Calculated properties

When HfMo2N4V in Pmm2 is calculated with WC, the density of states within about 0.2 eV of the Fermi energy is 0.322 states/eV per atom. When CGeSi6 in Cm is calculated with LAK (remark: doubtful: it includes the strain energy of another functional's geometry), the formation energy per atom is 0.21 eV atom⁻¹.